When Ti3NbC2N2 (space group No. 99) (cell parameters taken from Ti3VC2N2) is calculated with HISS, the density of states within about 0.2 eV of the Fermi level is 0.266 states/eV per atom.
We ran r²SCAN on AlSc2Zr (space group P4/mmm) (on the lattice of MgSc2Zr) and found that its density of states within about 0.2 eV of the Fermi level is 0.929 states/eV per atom, its mean Fermi velocity is 2.565 10⁵ m/s, its Drude plasma energy (mean over directions) is 3.213 eV, its Drude plasma energy (in the basal plane) is 3.509 eV, its Drude plasma energy (along c) is 2.518 eV and its resistivity times mean free path, ρλ (mean over directions) is 16.77 10⁻¹⁶ Ω m².
We ran BLYP on Hf4AgCu (space group No. 123) and found that its density of states within about 0.2 eV of the Fermi level is 0.542 states/eV per atom.
When ZrNbGe2Sb2 (space group No. 99) (-1% (001) biaxial strain) is calculated with r²SCAN+D3(BJ), the density of states within about 0.2 eV of the Fermi level is 0.268 states/eV per atom, the energy relative to the unstrained cell is 3.170 meV/atom and the mean in-plane stress, positive in tension is -2.628 GPa.
We ran LDA on Mg2NiCu3 (space group R-3m) and found that its density of states within about 0.2 eV of the Fermi level is 0.341 states/eV per atom.
We ran PBEsol on ScZrAl (space group I4mm) and found that its density of states within about 0.2 eV of the Fermi level is 0.797 states/eV per atom, its mean Fermi velocity is 3.201 10⁵ m/s, its shear modulus (Hill average) is 46.32 GPa, its Young's modulus (Hill average) is 118.4 GPa, its elastic constant C11 is 147.8 GPa and its elastic constant C12 is 35.46 GPa.
When Sr2Ru4Ge2AsP (space group No. 38) (+2% biaxial strain in (100), no Poisson relaxation) is calculated with AM05 (remark: doubtful), the density of states within about 0.2 eV of the Fermi level is 0.446 states/eV per atom.
When Mg5C (space group No. 166) is calculated with optPBE-vdW, the density of states within about 0.2 eV of the Fermi level is 0.489 states/eV per atom.
We ran r²SCAN on Si2Se3S (space group No. 42) (remark: doubtful: it relaxed to a cell whose proportions differ from the given one's by over 8%) and found that its density of states within about 0.2 eV of the Fermi level is 0.330 states/eV per atom.
We ran r²SCAN+rVV10 on Cu3Ga (space group No. 139) and found that its density of states within about 0.2 eV of the Fermi level is 0.280 states/eV per atom and its mean Fermi velocity is 11.62 10⁵ m/s.
We ran OFR2 on CaTiPt2Sn (space group No. 119) and found that its density of states within about 0.2 eV of the Fermi level is 0.734 states/eV per atom.
When Zr2TiAg (space group P42/mmc) is calculated with r²SCAN+SOC, the density of states within about 0.2 eV of the Fermi level is 1.232 states/eV per atom.